DFT results

Compound; Case; Theory; Remark; Quadrupole coupling C_Q of ¹⁷O [MHz]
InGaZnO₄ (amorphous, quench rate = 270 K/ps); "O atom (bonded to 1 In and 3 Zn; 3.16 Å from the defect) at interstitial H (charge -1; as a hydroxyl; nearest metals Zn at 2.4 Å, Zn at 2.5 Å, Ga at 2.5 Å, Zn at 2.9 Å and Zn at 3.1 Å)"; LAK on r²SCAN geometries; "such values missed their lab check; a learned potential made the glass; metals trap two of the electrons, and in HSE06 such forms are almost never as stable as charge +1; the sign means little, as η is near 1"; -1.33